Simulation summary

Formula & Space group & Method & Remark & Highest zone-center phonon frequency [cm⁻¹] \\
\hline
tetragonal PbGe$_7$ & P$\bar{4}$m2, no. 115 & GFN1-xTB (tight binding) & without LO-TO splitting & 215 \\